Calculations on a Nb-for-W substitution (Nb_{W}) in double perovskite Ba2MgWO6 (No. 225) (optimal growth conditions for forming the defect) with r²SCAN with HSE06 band edges yield a formation energy in the 0 charge state with the Fermi level at the valence band maximum of 0.98 eV and a formation energy in the -1 charge state with the Fermi level at the valence band maximum of 2.00 eV. With r²SCAN with HSE06 band edges, we obtain for a Nb-for-Hf substitution (Nb_{Hf}) in monoclinic HfTiO4 (No. 13) (optimal growth conditions for forming the defect) (remark: further charges may be stable) a formation energy in the +1 charge state with the Fermi level at the valence band maximum of -3.03 eV and a formation energy in the 0 charge state with the Fermi level at the valence band maximum of 0.50 eV. Calculations on a Ta-for-Nb substitution (Ta_{Nb}) in B-Nb2O5 (No. 15) (optimal growth conditions for forming the defect) with r²SCAN with HSE06 band edges (remark: further charges may be stable) yield a formation energy in the 0 charge state with the Fermi level at the valence band maximum of 0.01 eV. With r²SCAN with HSE06 band edges, we obtain for the O self-interstitial (O_{i}) in β-Ga2O3 (No. 12) (optimal growth conditions for forming the defect) a formation energy in the +3 charge state with the Fermi level at the valence band maximum of 1.36 eV.